Computed values

r2SCAN+rVV10 with HSE06 band edges run on LaCuOSe (102) (P4/nmm)/CuI (110) (F-43m) interface finished: band offset VBM(LaCuOSe) − VBM(CuI) = 0.0502 eV, band offset CBM(LaCuOSe) − CBM(CuI) = 0.118 eV
r2SCAN+rVV10 with HSE06 band edges run on HgCdO2 (11-1) (C2/m)/BaO (100) (Fm-3m) interface finished: band offset VBM(HgCdO2) − VBM(BaO) = -0.964 eV, band offset CBM(HgCdO2) − CBM(BaO) = -2.34 eV
HSE06 + spin-orbit coupling run on Ga0.1875Al0.8125Sb/Ga0.6875Al0.3125Sb interface, strained to Ga0.6875Al0.3125Sb (001) finished: band offset CBM(Al0.3125Ga0.6875Sb) − CBM(Al0.8125Ga0.1875Sb) = -0.214 eV, band offset VBM(Al0.8125Ga0.1875Sb) − VBM(Al0.3125Ga0.6875Sb) = -0.221 eV, calculated band gap of Ga0.1875Al0.8125Sb = 1.40 eV, calculated band gap of Ga0.6875Al0.3125Sb = 0.963 eV
r2SCAN+rVV10 run on R-3m RbSmS2(0001) on Fm-3m MgO(100) finished: separation work = 0.156 J/m², minimum atom–atom distance between film and substrate = 3.62 Å, interfacial dipole energy = -0.140 eV